Simulation summary

* 4H-silicon carbide, H at an interstitial site (H_i), 4H polytype, charge 0, spin 1/2, about C3v symmetry, nucleus: C with 4 Si at 1.88 to 1.89 Å, 2.31 Å from the atom with the most spin, mean of 3 alike: DD-PBE0 on HSE06 geometries (remark: this charge is never the stable one) A_iso(¹³C) 16.8 MHz, dipolar part of the ¹³C hyperfine interaction, (A∥ − A_iso)/2 4.11 MHz, Voronoi atomic spin population ρ 0.037 electrons